Simulation summary

crystal	space group	theory	result
Au2PdNiSi4	Pm	PBEsol	electronic density of states near the Fermi level (within about 0.2 eV) 0.373 states/eV per atom
CrCsP2Se7	#5	PBE	average volume per atom 31.8 A^3/atom
SbB5P6	Amm2	rev-vdW-DF2	computed energy gap 0.00 eV
Cs2O17Ti6V2	#12	PBE+U	total magnetic moment per atom 0.07 Bohr magnetons per atom